First-principles data

* 4H-CSi, germanium interstitial defect (Ge_i), in the lowest-energy configuration along its migration path: PBEsol (remark: a rival form or path lies close; not checked against measurements) lowest principal value of the force dipole tensor at defect charge q = 0 (positive when it dilates the crystal) 17.2 eV, second-largest principal component of the elastic dipole tensor for charge state 0 (positive if the defect expands the lattice) 31.3 eV, P1 in the 0 charge state (elastic dipole principal values ordered P1 ≥ P2 ≥ P3, positive for dilatation of the crystal) 53.7 eV
* Al(CH3)I2 adsorbed on the Al-terminated θ-CuAl2(001) surface: optB88-vdW//rev-vdW-DF2 (remark: the same calculation in rev-vdW-DF2 missed its lab check) adsorption energy E_ads (negative = bound) -2.03 eV, formation energy referenced to solid Al and gas-phase CH4, HI and H2 -3.55 eV
* diamond (C), arsenic substitutional (AsC), charge 0, spin 1/2, about C3v symmetry, nucleus: C with 4 C at 1.54 to 1.56 Å, 2.96 Å from the atom with the most spin, mean of 3 alike: r2SCAN on HSE06 geometries (remark: the cell is far too small for this state; in a test radical the isotropic part was over 25% off the all-electron value) ¹³C isotropic hyperfine parameter a_iso 38.5 MHz, anisotropic ¹³C HFC A_aniso (A∥ = A_iso + 2A_aniso) 0.89 MHz
* isolated Ta atom on suspended single-layer h-BN containing a hexavacancy whose 6 edge atoms are each passivated by one H: RPBE on r2SCAN+rVV10 geometries (remark: not checked against measurements; leaving the opening costs more; a lower state that displaces an atom of the sheet isn't counted) cross-layer diffusion barrier from the global-minimum site 0.43 eV
* adsorbate-free Cu2O(111), ordered monolayer of the thiol C4H10S (R-SH → RS* + H*, R = butyl, H* on a surface anion): BEEF-vdW on rev-vdW-DF2 geometries (remark: this kind of calculation missed its lab check; a non-stoichiometric surface may be more stable; at one density or more, the molecules pull a cation off the surface, and may etch it; at one density or more, includes a rearrangement of the surface) most favorable packing density by energy per molecule (3.23 or 4.84) 3.23 molecules/nm²
* gas-phase reaction Ga(NEtMe)3 → Ga(NEtMe)2 + NEtMe: a collision-limit estimate on r2SCAN-D4//PBE0-D3(BJ) (remark: not checked against measurements) log10 of the upper-bound first-order rate constant (s⁻¹) in the high-pressure limit at 200 °C -9.1, log10 of the upper-bound first-order rate constant (s⁻¹) in the high-pressure limit at 300 °C -4.0, log10 of the upper-bound first-order rate constant (s⁻¹) in the high-pressure limit at 400 °C -0.3
* gaseous VCl: r2SCAN-D4//PBE0-D3(BJ) energy of the broken-symmetry triplet relative to the quintet 82.4 kJ/mol
* the third intermediate in the aqueous oxidation of the Ga-P bond of Ga(OH)2(H2O)-PH2 (a cluster model of GaP) by H2O2 with H3O⁺, 3 further explicit waters, etchant at 1 mol/L, its parts already together, multistep oxidation; at this point: with the bond whole and a new group other than water on the metal after the oxidant has split: B3LYP-D4/C-PCM Ga-P bond distance (bond to the leaving group) 2.373 Å
* bare CoSi2(111), ending in a Si-Co-Si trilayer, C atom (in C2H3O; bonded to 3 H and C) of reacted acetic acid (split into C2H3O (on Co and Si) and OH (on Si)), coverage 0.91 per nm²: RPBE ΔSCF on r2SCAN+rVV10 geometries (remark: not checked against measurements; other products may be lower) vacuum-referenced C 1s binding-energy shift (work function of the adsorbate-free surface added) vs. gas-phase AcOH (C bonded to 3 H and C) -2.03 eV
* amorphous Ga2O3 (a-Ga2O3), O atom (neighbours Ga at 1.85 Å (which has 4 O), Ga at 1.85 Å (4 O), Ga at 1.93 Å (5 O)), no defects, quench #3, broadening = 1 eV, energy calibrated to expt. ZnO peak: r2SCAN with half a core hole (remark: such values missed their lab check; a learned potential made the glass) O K-edge onset energy (σ = 0.25 Mb) 533.44 eV, O K-edge XAS centroid (528–548 eV) 539.57 eV, O K-edge NEXAFS peak position (1st of 4) 535.0 eV, absorption peak position E_peak at the O K edge (peak 2 of 4) 538.7 eV, photon energy at the 3rd of 4 O K-edge absorption maxima 539.9 eV, O K-edge XANES peak energy (peak 4 of 4) 543.2 eV
* a-Ta2O5 with an OH site density of 4.7 sites/nm², tricarbonyl(trimethylenemethane)ruthenium adsorbed on a full inhibitor layer of acetylacetone (enol) (bound by Hacac + OH* → C5H7O2* + H2O; 3.1 per nm²), 1.27 nm² surface unit cell: transition-state theory on rev-vdW-DF2//r2SCAN+rVV10 (remark: not checked against measurements; one patch of a glass that a learned potential made; the slab has a lower form; with estimated vibrations) molecular desorption activation energy from the local Arrhenius slope at 250 °C 0.52 eV, log10 of the molecular desorption rate constant in s⁻¹ at 150 °C 11.4, log10 of the molecular desorption rate constant in s⁻¹ at 250 °C 12.6
* amorphous InGaZnO4 quenched at 270 K/ps, In atom (bonded to 5 O; 3.35 Å from the defect) at an O vacancy holding one H (charge +1; as H on metal; the missing O was bonded to 2 In and 2 Zn; nearest metals In at 1.9 Å, In at 2.4 Å, Zn at 2.8 Å, Zn at 2.8 Å and Zn at 3.0 Å): LAK on r2SCAN geometries (remark: such values missed their lab check, which had only other elements; a learned potential made the glass) quadrupole coupling constant C_Q of ¹¹⁵In -254 MHz
* tetragonal PTa [#109], self-supporting film (orientation (112), thickness 0.65 nm), asymmetric slab of 6 atomic layers, Ta-terminated top surface, T = 300 K, transport along [11-1]: r2SCAN (remark: not checked against measurements; magnetic here, unlike the bulk, perhaps spuriously; functionals differ widely on its moments) Sharvin conductance per unit width with EF shifted by -0.2 eV 1.71 G₀/nm, Sharvin conductance per unit width with EF shifted by -0.1 eV 1.49 G₀/nm, Sharvin conductance per unit width with EF shifted by +0.1 eV 1.68 G₀/nm, Sharvin conductance per unit width with EF shifted by +0.2 eV 2.34 G₀/nm
* fluorinated bixbyite In2O3(111), with 3.4 F per nm², ligand transfer F* + Sn(acac)2 → acac* + SnF(acac), which hands acac to a top In atom (originally bonded to 3 O and 3 F), 1.78 nm² cell: r2SCAN+rVV10 (remark: not checked against measurements; the product has a lower form) E_rxn, isolated reactants to isolated products -0.06 eV, E_des of the gaseous product 2.00 eV
* diamond cubic Si [Fd-3m], interstitial Y, net spin 1 μB at charge +2 and 2 μB at charge +1: DD-r2SCAN (remark: the spin is unsure) mass-weighted lattice relaxation ΔQ between the +2 and +1 charge states 0.92 amu^½ Å, max. atomic displacement, +2/+1 0.06 Å
* orthorhombic Ca2InN [#63], relaxed using the r2SCAN functional, a the shortest axis and b the longest: r2SCAN + spin-orbit coupling + Boltzmann transport with a constant relaxation time (remark: the same calculation in r2SCAN missed its lab check on Hall coefficients for a constant mean free path; so anisotropic that a polycrystal's value can lie far from the mean; numerically unsure, as it hardly conducts in one direction) low-field Hall coefficient R0 for H ∥ a at T = 295 K 9.11 ×10⁻¹⁰ m³/C, low-field Hall coefficient R0 for H ∥ b at T = 295 K 7.67 ×10⁻¹⁰ m³/C, ordinary part of the weak-field Hall coefficient at 295 K for H//c (RH < 0 if electron-like) -0.161 ×10⁻¹⁰ m³/C, orientationally averaged weak-field ordinary Hall coefficient at 295 K 5.54 ×10⁻¹⁰ m³/C
* cubic O3SrTi, hafnium substitutional on strontium (HfSr): HSE06 + a hydrogenic model with r2SCAN's band mass (remark: spin-orbit coupling matters here, and is left out; less sure for a partly filled d or f shell; the host's gap is unsure) ε(2+/1+) − Ev 3.33 eV, Ec − ε(2+/1+) 0.00 eV, ε(1+/0) − Ev 3.33 eV, Ec − ε(1+/0) 0.00 eV
* gas-phase reaction [Al(OMe)3]2 → 2 Al(OMe)3: a collision-limit estimate on ωB97M-V//PBE0-D3(BJ) (remark: not checked against measurements) log10 of the upper-bound first-order rate constant (s⁻¹) in the high-pressure limit at 200 °C -9.8, log10 of the upper-bound first-order rate constant (s⁻¹) in the high-pressure limit at 300 °C -4.7, log10 of the upper-bound first-order rate constant (s⁻¹) in the high-pressure limit at 400 °C -1.1
* the reaction O2* → 2 O* on Si-terminated TaSi2(10-12): harmonic transition-state theory on rev-vdW-DF2 (remark: this method missed its lab check on barriers; the surface itself rearranges; it probably has a faster way to split; no saddle, as the path falls straight to the products; a reactant or product has no intact minimum) lg(k_rev/s⁻¹) at 300 °C, site-normalised, unit coverages -29.6
* substrate-free film of 10 cation layers cut parallel to (0001) from a wurtzite-type GaN crystal (P63mc), 2×2 supercell, 3 F⁻ adsorbed on the positive surface and as many H⁺ on the negative surface per 35 Å² cell: one-shot HSE06 on r2SCAN+rVV10 orbitals and geometries (remark: not checked against measurements) surface formation energy (mean of both faces, relative to the crystal and free HF at 0 K) 0.17 J m-2, excess energy over bulk wurtzite (space group P63mc) and isolated HF at 0 K 18.9 meV per cation
* Al2O3 (amorphous, 7.2 surface OH per nm²), surface Al atom (bonded to 5 O, and to O of the adsorbate; 1.9 Å below the adsorbate-free surface's top heavy atom) beside intact adsorbed EtCOOH, 0.90 nm⁻² coverage: r2SCAN ΔSCF on r2SCAN+rVV10 geometries (remark: one small patch, and a learned potential made the glass; the surface is metastable, as it has a lower form) Al 2p3/2 binding energy shift relative to the substrate peak 0.68 eV, initial-state component of the Al 2p3/2 binding energy shift with respect to the substrate line 0.53 eV, Al 2p3/2 core-level shift from the substrate line (final-state part only) 0.15 eV
* c-[C(CH2CH3)(SiI2)CHCHCHCH] adsorbed on NiSi2(111) with Si termination: rev-vdW-DF2 net atoms-in-molecules (AIM) charge of the adsorbate -1.16 e, adsorption-induced work function shift Δφ for a surface area of 1.54 nm² per adsorbate -0.26 eV, maximum harmonic vibrational wavenumber of the adsorbate 3095 cm^-1
* the gas-phase dissociative ionization e⁻ + RuH(CO)2 → RuH(CO) + CO⁺ + 2 e⁻: B2GP-PLYP-D3(BJ)//ωB97X-D3(BJ) (remark: not checked against measurements) thermodynamic energy threshold E_thr at 0 K 15.74 eV
* gaseous PtF3, name: platinum trifluoride: ωB97M-V without VV10//ωB97X-D3(BJ) μ 2.89 D
* RuF* + H* → Ru* + HF* on the aluminum-terminated (100) surface of RuAl: rev-vdW-DF2 (remark: this method puts whole depositions too far uphill) reaction energy with each species adsorbed separately 1.14 eV
* A-La2O3, selenium substitutional on oxygen (SeO), Wyckoff 1a site, coordinated by 6 La and 6 O, mean neighbour distance 2.94 Å: DD-RSH-CAM (remark: not converged with the cell's size) zero-phonon energy for hole capture at a centre of charge -1 5.63 eV, Franck–Condon shift for hole capture at charge -1 0.99 eV, mean phonon energy ħω for hole capture at q = -1 53 meV, lower bound on the Huang–Rhys factor S for hole capture in charge state -1 18.6, classical energy barrier for hole capture by multiphonon emission at charge -1 5.41 eV, luminescence peak if a centre of charge -1 captures a hole radiatively 4.64 eV
* dissociative ionization of gaseous OsO by electron impact to form Os⁺ + O + 2 e⁻: r2SCAN-D4//ωB97X-D3(BJ) (remark: not checked against measurements; a ground state's spin is unsure; lacks the spin-orbit correction) thermodynamic energy threshold E_thr at 0 K 13.80 eV
* CH3CH2OH on the (110) surface of molybdenum precovered with 10.7 fluorine atoms per nm², 1.12 nm² surface supercell: optB88-vdW//rev-vdW-DF2 (remark: the same calculation in rev-vdW-DF2 missed its lab check on clean surfaces; the layer has a lower arrangement that the search missed) adsorption energy E_ads (negative = bound) -1.37 eV, shift in adsorption energy vs. the clean surface (positive if weaker) -0.41 eV
* orthorhombic NiP3Si2 [#44], b > c > a: r2SCAN + Boltzmann transport with electron-phonon scattering (remark: this method missed its lab check) electron-phonon resistivity at 295 K along [100] 24.5 μΩ-cm, ρph along the b axis at 295 K 43.6 μΩ-cm, electron-phonon resistivity at 295 K along [001] 52.0 μΩ-cm, phonon-limited resistivity 3/Tr(σ) at 295 K 36.2 μΩ-cm, electron mean free path λ at 295 K, from the ρλ product and the phonon-limited resistivity 11.6 nm
* the aqueous equilibrium [LaF5]²⁻ + H2O ⇌ [LaF5(OH)]³⁻ + H⁺: r2SCAN-D4/SMD//B3LYP-D4 with no outer waters and a literature proton hydration energy (remark: the same calculation in ωB97M-V/SMD missed its lab check; the method's mean absolute error on like measurements is 4.0 log units) acidity constant pK_a at 25 °C 21.2
* a-InGaZnO (In:Ga:Zn = 2:1:1), O atom (neighbours In at 2.15 Å (which has 6 O), In at 2.19 Å (6 O), In at 2.25 Å (6 O), In at 2.27 Å (6 O)), sample 3, generated by quenching, no defect introduced: HSE06 ΔSCF on r2SCAN geometries (remark: not checked against measurements; a learned potential made the glass) ΔBE(O 1s) relative to the O mean in the defect-free film -0.30 eV
* CH3CHCH adsorbed on Co(0001): RPBE//rev-vdW-DF2 (remark: the same calculation in rev-vdW-DF2 missed its lab check) formation energy w.r.t. CH4(g) + H2(g) 3.40 eV